Simulation summary

* rhombohedral intermetallic Au3AgZn4 [R-3m], shear strain of +3.38% between the [0001] and [11-20] directions: DFT-HSE06 DOS near EF (about ±0.2 eV) 0.216 states/eV per atom, total energy per atom referenced to zero strain 1.489 meV atom⁻¹, shear component of the stress tensor 0.895 GPa